Calculated properties

When the 78 O atoms in amorphous Ga-Zn oxide (Ga:Zn = 1:5) (defect-free, quenched sample 7) is calculated with r2SCAN (remark: not checked against measurements; a learned potential made the glass), the width (standard deviation) of the distribution of initial-state 1s shifts over oxygen atoms is 0.33 eV, the most negative O 1s core-level binding-energy shift from the average (initial-state approximation) is -0.82 eV and the largest positive deviation of the initial-state O 1s core-electron binding energy (CEBE) from its mean over the atoms is 0.79 eV. When the 84 O atoms in amorphous In-Zn oxide (In:Zn = 1:2) (defect-free, quenched sample 6) is calculated with r2SCAN (remark: not checked against measurements; a learned potential made the glass), the width (standard deviation) of the distribution of initial-state 1s shifts over oxygen atoms is 0.25 eV, the most negative O 1s core-level binding-energy shift from the average (initial-state approximation) is -0.54 eV and the largest positive deviation of the initial-state O 1s core-electron binding energy (CEBE) from its mean over the atoms is 0.61 eV. When the 102 O atoms in Ga-Zn-O in the amorphous phase (Ga:Zn at. ratio 5:1) (defect-free, quenched sample 6) is calculated with r2SCAN (remark: not checked against measurements; a learned potential made the glass), the width (standard deviation) of the distribution of initial-state 1s shifts over oxygen atoms is 0.44 eV, the most negative O 1s core-level binding-energy shift from the average (initial-state approximation) is -1.05 eV and the largest positive deviation of the initial-state O 1s core-electron binding energy (CEBE) from its mean over the atoms is 1.24 eV.